{"formula": "SOCl₂ on the bare copper (111) surface", "case": "coverage 1.14 per nm², reacted: split into SO (on Cu) and 2 × Cl (on Cu), 2 S-Cl bonds opened", "xc": "rev-vdW-DF2", "shortest bond from adsorbate S to surface Cu [Å]": 2.25}
{"formula": "PhSH adsorbed on bare Cu2O(111)", "case": "coverage 0.81 per nm², intact", "xc": "r2SCAN+rVV10", "shortest bond from adsorbate S to surface Cu [Å]": 2.17, "largest change in S-C bond length on adsorption [Å]": 0.027, "largest change in S-H bond length on adsorption [Å]": 0.010}